Calculated properties

C6H4F4Br2As2 (P-1) by RS-DDH → calculated E_g 4.09 eV
RuPt2Ni2Ga5 intermetallic (P4mm) by TM → density of states within about 0.2 eV of the Fermi energy 0.410 states/eV per atom
HfSn2S2Se4 (P3m1) by LAK (remark: doubtful: it includes the strain energy of another functional's geometry) → formation energy from the elements -0.79 eV/atom
silver copper gallium sulfide (AgCu2GaS4) (Pmn2_1), -2% uniaxial strain along [001] by PBEsol+SOC → density of states within about 0.4 eV of the Fermi energy 0.674 states/eV per atom